Formula & Space group & Case & Functional & Result \\
\hline
Mo2F5 & C2/c & on the lattice of Cr2F5 & LDA & spin polarization near E$_F$ 0.04 % \\
CuBiV$_2$O$_7$ & C2 & - & PET-OMAD-S (machine-learned potential) & K$_0$ 59 GPa \\
LuGaSn & Imma & external pressure of 3 GPa & PBE+D3(BJ) & cell volume per atom 22 Å³ per atom \\
Mg3ZnCd2S3Se3 & Cm & +1.5% uniaxial strain along [010] & PET-MAD-S 1.6 (machine-learned potential) & cell volume per atom 25 Å³ per atom \\